Computed values

## Pb₃P₂As₄Cl₄ (P3m1, trigonal), at 6 GPa
rSCAN results
theoretical electronic band gap: 0.0 eV

## ordered Cd₀.₅Zn₀.₅F₂ (Cmmm, orthorhombic), at 3 GPa
GW (G₀W₀@PBE) results
theoretical minimum direct band gap: 6.146 eV

## ordered Hf₀.₂₅Zr₀.₇₅N (P3̄m1, trigonal), P3̄m1 atomic arrangement with 12% mixed pairs
DFT (LDA) results
remark: doubtful: it includes the strain energy of another functional's geometry
energy relative to the P3̄m1 ordering with 25% unlike pairs: 0.361 meV per atom

## Cr2AlC (P63/mmc), on the lattice of V2AlC
DFT-PBE results
net spin moment: 0.4 μB per atom

## GeIn2S2Te2 (I-4m2)
DFT-PBEsol results
density of states within about 0.2 eV of the Fermi energy: 0.260 states/eV per atom

## HgCdSeTe (R3m), on the lattice of HgZnSeTe
RPBE results
bulk modulus B0: 53 GPa

## lead indium niobate (Pmm2, orthorhombic)
rev-vdW-DF2 results
hole effective mass mh* harmonically averaged over directions: 0.744 m₀

## Mo₃Fe₃Ga₂C₂ (P4̄m2, tetragonal)
MACE-MPA-0 (machine-learned potential) results
lowest optical phonon frequency at Γ (imaginary shown as negative): 74.84 cm^-1

## TiNbN₂ (P4/mmm, tetragonal)
DFT-PBEsol results
unit-cell parameter a: 3.046 Å
c-axis lattice parameter: 4.292 Å
D_calc: 7.037 g/cm^3
⟨dNN⟩: 2.146 Å

## antimony trioxide (P3̄m1, trigonal)
DFT-PBE results
hole effective mass mh* harmonically averaged over directions: 0.869 m₀

## γ-TiCu (P4/nmm), +1.5% uniaxial strain along [110]
DFT-r2SCAN results
unit-cell parameter a: 3.128 Å
c-axis lattice parameter: 5.826 Å
D_calc: 6.493 g/cm^3
⟨dNN⟩: 2.578 Å
smallest first-neighbour distance of titanium: 2.617 Å
⟨ε⊥⟩: -0.396 %
lab value: unstrained TiCu (amorphous): density 6.25 g/cm³; unstrained TiCu (γ, B11, P4/nmm): a = 3.107, c = 5.919 Å

## body-centered cubic platinum
DFT-r2SCAN results
average vF: 7.275 10⁵ m/s

## AlB₄Sb₅ (R3m, rhombohedral)
PET-MAD-S 1.6 (machine-learned potential) results
remark: without LO-TO splitting
top zone-centre optical mode: 589 cm^-1

## CdIn2 (Fm-3m)
DFT-r2SCAN results
density of states within about 0.2 eV of the Fermi energy: 0.369 states/eV per atom

## Sn2Ge3SiN8 (Cm), -2.4% uniaxial strain along [001]
HSE06@PBE results
theoretical minimum direct band gap: 2.469 eV

## LuGa₂AlO₆ (R3, rhombohedral)
DFT-r2SCAN results
CBM effective mass: 0.34 m₀